double perovskite La2NiTiO6 by r2SCAN+U => theoretical minimum vertical gap between the valence and conduction bands 3.52 eV, bandgap calculated with spin–orbit coupling (SOC) 3.49 eV
Sc2TaCo3 [Cmmm] by r2SCAN, from the optical spectrum => Drude plasma energy ħω_p 3.65 eV
Ga1 La1 Te2(010) surface [Cmcm, #63] by r2SCAN+rVV10 => work function Φ 4.33 eV
Sc2 Sr1 [I4/mmm, #139] by r²SCAN => charge-current spin polarization P_j (majority spin positive) 0.00 %, minimum plasma frequency over all directions 0.96 eV, maximum plasma frequency over all directions 3.04 eV, bulk resistivity times mean free path, ρ_0λ 22.5 10⁻¹⁶ Ω m², ρ × λ (best axis) 15.8 10⁻¹⁶ Ω m², ρλ along the worst axis 145.2 10⁻¹⁶ Ω m²
Ge1 In2 Mn2(0001) surface [P-3m1, #164] by r²SCAN => surface energy γ 0.77 J m-2
wolframite-type NiMoO4 [P2/c] by r2SCAN+U with independent particles and r2SCAN+U's gap, at long wavelengths => independent-particle birefringence Δn in the long-wavelength limit 0.214, independent-particle refractive index in the long-wavelength limit 2.60
Ba3 Cu2 O5 [Immm, #71] by r2SCAN+U (remark: without scattering by spins) => lattice thermal conductivity along the a axis at 300 K from the Boltzmann transport equation with r2SCAN+U 4.49 W/mK, lattice thermal conductivity along the b axis at 300 K (BTE, r2SCAN+U) 5.53 W/mK, r²SCAN+U Boltzmann transport lattice thermal conductivity κ_lat along [001] at 300 K 4.45 W/mK, phonon thermal conductivity κ_ph in the direction where it is highest, from the Boltzmann equation with r2SCAN+U at 300 K 5.53 W/mK, average κ_L at 300 K without isotope scattering (r2SCAN+U, phonon BTE) 4.84 W/mK
olivine-type NaGdGeO4 by r²SCAN => modulus of rigidity (G) 44 GPa, tensile modulus 113 GPa
Mn2 Pr1 Si2(103) surface [I4/mmm, #139] by r²SCAN => work function Φ 3.69 eV
As4 Hg2 Si1 Sn1 [I-4, #82] by HSE06 => theoretical E_gap 0.00 eV
orthorhombic gadolinium orthoaluminate by Boltzmann equation in r2SCAN (remark: without scattering by spins) => κ_L,max/κ_L,min at 300 K (r2SCAN, BTE) 1.28, lowest directional κ_L at 300 K (r2SCAN, phonon BTE) 8.64 W/mK, r²SCAN-calculated mean κ_ph at 300 K 9.9 W/mK
Sn2 Ta1 [Fddd, #70] by r²SCAN => ρ 10.36 g/cm³, decomposition energy ΔE_d (compound minus competing phases) 47 meV/atom, E_coh 4.82 eV atom⁻¹, electronic density of states at the Fermi level N(E_F) 0.51 per eV per atom
Ba1 Hf1 N2 [P4/nmm, #129] by r²SCAN => high-frequency dielectric constant ε_∞ (r2SCAN) 6.49
Co5 Ta1 [Cmmm, #65] by r2SCAN+rVV10 => B_0 236 GPa
beta-Ti3Au [Pm-3n] by r2SCAN+rVV10 => formation energy -0.39 eV atom⁻¹
Al1 Fe3 Tb2 [R-3m, #166] by r²SCAN (remark: 4f moments left out) => magnetic moment 0.00 Bohr magnetons per atom
Na1 O6 Sb1 Sr1 Zr1 [F-43m, #216] by r2SCAN+rVV10 => ρ 5.35 g/cm³, decomposition energy ΔE_d (compound minus competing phases) 9 meV/atom, E_coh 5.64 eV atom⁻¹
ZnIn2TeSe3 [P2/m] by r2SCAN+rVV10 => magnetic moment 0.00 Bohr magnetons per atom
N2 Sr1 Th1 [R-3m, #166] by r2SCANh => atomic volume 18.2 Å³/atom
rh-diindium trioxide by r2SCAN with the gap of HSE06, with independent particles => film k at 193 nm 0.46, film n at 193 nm 2.21
clinopyroxene zinc metasilicate by r²SCAN => ρ 4.24 g/cm³, decomposition energy ΔE_d (compound minus competing phases) 28 meV/atom, E_coh 5.40 eV atom⁻¹ [lab value: ZnSiO3 (amorphous): density = 3.86 g/cm³ (glass)]
Be1 Li1 P1 [P4/nmm, #129], bands: hse06, direction: fastest, kelvin: 300, field: 100, length: 50, screening: 0.0171 by ensemble Monte Carlo (on r2SCAN's valleys corrected by HSE06, with an input set by hand) (remark: with an input chosen by hand) => electron ⟨v⟩ over the first 50 nm travelled at F = 100 kV/cm 2.33 10⁷ cm/s, Monte Carlo electron mobility along the field 1300 cm² V⁻¹ s⁻¹
Al3 C3 Lu1 [P63/mmc, #194] by HSE06, with r2SCAN's spin-orbit correction => theoretical bandgap of the photodiode absorber 0.69 eV
In1 S3 Sc1 [R3c, #161] by TASK => theoretical energy difference ΔE_g between the smallest direct and fundamental band gaps in TASK 0.11 eV